Calculated properties

Au6Cu5Ni(001) surface [Immm], 11.9 Å film; HSE06; work function Φ: 4.8 eV
ZrNb3Al2C2 [P3m1], (11-20) surface, 7.8 Å film; PBEsol; work function Φ: 3.4 eV
GaPd2Sc2(100) surface [Immm], 8.5 Å film; PBEsol; work function Φ: 4.2 eV
CuGa2Te4, (101)-oriented film, about 10 Å thick (on the ordered crystal's own axes); LDA; work function Φ: 5.2 eV
Ag2CaGa(10-10) surface [R-3m], 3.9 Å film; LDA; work function Φ: 3.6 eV
PdNi2 [P-3m1], (10-10) surface, 6.7 Å film; r2SCAN; work function Φ: 4.7 eV
Al4CoIr5(110) surface [P4/mmm], 6.3 Å film; HISS; work function Φ: 5.0 eV
Nb5Ta4Ti(101) surface [P4/mmm], 9.6 Å film; r2SCAN; work function Φ: 3.7 eV